Formula  Symmetry  Theory  Magnetic moment [μ_B/atom]
Mg₂FeNbO₆  R3  r²SCAN+U  0.0
GdRu₂CP  Cmcm  r²SCAN  0.0
CuMnTeS  R3m  r²SCAN  0.0
Ag₂AlSnSe₄  I4̄  r²SCAN+rVV10  0.1
Gd₂YMg₃RhIr₂  Amm2  r²SCAN  0.0
HfNbTe₄  C2/m  r²SCAN+rVV10  0.1
Fe2CuGe2  Pmma  r²SCAN  0.0
Li4CeY3S8  R-3m  r²SCAN  0.1
Na3MnZr2Se6  C2/m  r²SCAN  0.0
K₂UTaO₆  Fm3̄m  r²SCAN+U  0.0
LiGeVTe3  P21/m  r²SCAN+rVV10  0.0
Cu₅MgO₈  F4̄3m  r²SCAN  0.0